YbAu3 (space group Pmmn), (100) surface, 9.9 Å film by PBEsol (remark: doubtful) → average DOS within approximately ±0.2 eV of the Fermi level 2.861 states/eV per atom
KCuFCl2 (space group I4/mcm), (100) slab, film 3.5 angstroms in thickness by r2SCAN (remark: doubtful) → average DOS within approximately ±0.2 eV of the Fermi level 0.256 states/eV per atom
BaScIrO6 (space group P312) by r2SCAN → average DOS within approximately ±0.2 eV of the Fermi level 0.516 states/eV per atom, spin polarization P close to the Fermi level 99.97 %, largest single-site spin moment (m_max) 0.908 μ_B
CoNi (space group Pnma), (001) surface, 9.9 Å film by r2SCAN (remark: doubtful) → average DOS within approximately ±0.2 eV of the Fermi level 0.925 states/eV per atom, spin polarization P close to the Fermi level -56.04 %
Ir3Rh5 (space group P4/mmm), (110) slab, film 3.8 angstroms in thickness by HSE06 → average DOS within approximately ±0.2 eV of the Fermi level 1.145 states/eV per atom
Sc5MoN6 (space group C2/m), (010) slab, film 14.0 angstroms in thickness by r2SCAN → average DOS within approximately ±0.2 eV of the Fermi level 0.442 states/eV per atom
MgSc2Hf (space group R-3m) by rVV10 → average DOS within approximately ±0.2 eV of the Fermi level 1.379 states/eV per atom, mean Fermi velocity ⟨v_F⟩ 1.788 10⁵ m/s
SrV3O8 (space group C2/m), (100) slab, film 12.9 angstroms in thickness by SOGGA → average DOS within approximately ±0.2 eV of the Fermi level 0.345 states/eV per atom, spin polarization P close to the Fermi level 73.72 %, largest single-site spin moment (m_max) 0.811 μ_B